First-principles data

crystal & symmetry & theory & formation energy from the elements [eV atom⁻¹] \\
\hline
ZrGeO4 & I41/a & r2SCAN meta-GGA & -2.80 \\
ZnMg$_{3}$Te$_{4}$ & I$\bar{4}$2m, No. 121 & HSE06 hybrid DFT & -0.93 \\
CrZrAs$_{2}$ & P$\bar{3}$m1, No. 164 & r2SCAN meta-GGA & -0.86 \\
X1-La$_{2}$SiO$_{5}$ & - & r2SCAN meta-GGA & -3.60 \\
AlGaHgSe$_{4}$ & I$\bar{4}$, No. 82 & HSE06+D3 & -0.71 \\
HfScN & P3m1, No. 156 & DFT (PBEsol) & -1.33 \\
In$_{4}$CdSr & Cmcm, No. 63 & r2SCAN meta-GGA & -0.31 \\
MnTiSb & P4/nmm, No. 129 & r2SCAN meta-GGA & -0.40 \\